Computed values

Formula & Space group & Case & Theory & Remark & Result \\
\hline
Sr3CoRuO6 & R-3c & Fe substituting for Ru, 1 in 4 & r²SCAN & - & lattice constant a 9.610 Å; lattice constant c 10.90 Å; mean distance from the doped site to its 6 nearest neighbours 1.921 Å; change in volume per atom -1.209 % \\
Ca₆LaTe₈ & I4/mmm, tetragonal & neutral lanthanum self-interstitial, 30-atom cell & HSEsol & - & density of states within about 0.4 eV of the Fermi level 0.145 states/eV per atom \\
Ti2PdN & R-3m & (11-20) surface, 4.4 Å film & HISS & - & density of states within about 0.2 eV of the Fermi level 0.474 states/eV per atom \\
V₃Mo & Fm3̄m, cubic & neutral vanadium-site vacancy (next to 4 Mo and 4 V), 32-atom cell, V-rich & r2SCAN+D3(BJ)+SOC & - & formation energy 3.01 eV \\
Pt₃TeSe₃S₂ & Cm, monoclinic & - & TM & doubtful: it includes the strain energy of another functional's geometry & formation energy -0.35 eV per atom \\
Sc₄SbS₂ & Cmcm, orthorhombic & - & PBEsol & - & volume 19.7 Å³ per atom \\
Ba2HgSb2 & Cmc21 & neutral Hg-on-Ba antisite (7-fold site), 30-atom cell, from the pure elements & SG4 & doubtful: it includes the strain energy of another functional's geometry & formation energy 3.00 eV \\
Cd₄HgS₅ & Imm2, orthorhombic & (010) face, 10.3 Å film & PBEsol & - & surface energy 0.43 J/m² \\